Q: What does ωB97M-V/SMD//B3LYP-D4 give for the first transition state in the aqueous cleavage of the Si-H bond of Si(OSiH3)3-H (a cluster model of silicon's native oxide) by water (helped by ethylenediamine) (3 further explicit waters, etchant at 1 mol/L, associative path; at this point: Si-O forms and H transfer)?
A: The charge of the departing H atom in the intrinsic atomic orbital basis is -0.20 e and the Wiberg bond order of the Si–O bond being formed is 0.26.